Computed values

formula & space group & functional & result \\
\hline
hexagonal Nd4MnOSe6 & P63mc & r²SCAN & ΔH_f -2.21 eV per atom \\
monoclinic Na2SrZrCl8 & P2/m & r²SCAN & non-SOC r2SCAN band gap 3.02 eV \\